First-principles data

We ran r²SCAN+rVV10 on C7H10AgN3O3 [#2] and found that its N 2p electron count per atom (filled states) is 3.1, its N 2p-band center vs. VBM (occupied states) is -6.21 eV, its H 1s electron count per atom (filled states) is 0.6 and its H 1s-band center vs. VBM (occupied states) is -6.38 eV. When the rubidium copper americium chloride Rb2CuAmCl6 [#12] is calculated with r²SCAN+rVV10, the Rb 4p electron count per atom (filled states) is 6.0, the DOS-weighted average of E − EF over occupied Rb 4p states is -11.09 eV, the Cu 3d electron count per atom (filled states) is 9.7, the DOS-weighted average of E − EF over occupied Cu 3d states is -1.36 eV, the Am 6d electron count per atom (filled states) is 1.8 and the Am 5f electron count per atom (filled states) is 6.5. We ran r2SCAN meta-GGA on half-Heusler BiRhHf and found that its Hf 5d electron count per atom (filled states) is 2.9, its Hf 5d-band center vs. VBM (occupied states) is -2.38 eV, its Rh 4d electron count per atom (filled states) is 8.4, its Rh 4d-band center vs. VBM (occupied states) is -2.89 eV, its Bi 6s electron count per atom (filled states) is 1.6 and its Bi 6s-band center vs. VBM (occupied states) is -11.69 eV. When the Zr-Ni-Cu-Al compound Zr2Ni3CuAl2 [#156] is calculated with r2SCAN meta-GGA, the Al 3p electron count per atom (filled states) is 2.6 and the DOS-weighted average of E − EF over occupied Al 3p states is -2.95 eV. When the Ca-Au-Ga compound Ca2AuGa12 [#123] is calculated with r2SCAN meta-GGA, the Au 5d electron count per atom (filled states) is 9.4, the DOS-weighted average of E − EF over occupied Au 5d states is -6.13 eV, the Ga 4s electron count per atom (filled states) is 1.1, the DOS-weighted average of E − EF over occupied Ga 4s states is -6.85 eV, the Ga 4p electron count per atom (filled states) is 2.2 and the DOS-weighted average of E − EF over occupied Ga 4p states is -3.76 eV. When the sodium protactinium tin selenide Na3PaSn2Se6 [#12] is calculated with r²SCAN+rVV10, the Pa 6d electron count per atom (filled states) is 2.8, the Pa 5f electron count per atom (filled states) is 1.6, the Pa 5f-band center vs. VBM (occupied states) is -1.54 eV, the Sn 5s electron count per atom (filled states) is 1.9, the Sn 5s-band center vs. VBM (occupied states) is -5.28 eV and the Sn 5p electron count per atom (filled states) is 1.7. We ran r2SCAN meta-GGA on HfTi2Ni4As4 [Pm] and found that its As 4s electron count per atom (filled states) is 1.6, its DOS-weighted average of E − EF over occupied As 4s states is -12.36 eV, its As 4p electron count per atom (filled states) is 3.9 and its DOS-weighted average of E − EF over occupied As 4p states is -4.57 eV. We ran r²SCAN+U on the ytterbium cobalt ruthenium oxide Yb2CoRuO6 [#2] and found that its Ru 4d electron count per atom (filled states) is 5.7, its DOS-weighted average of E − EF over occupied Ru 4d states is -4.81 eV, its O 2p electron count per atom (filled states) is 4.9 and its DOS-weighted average of E − EF over occupied O 2p states is -4.35 eV.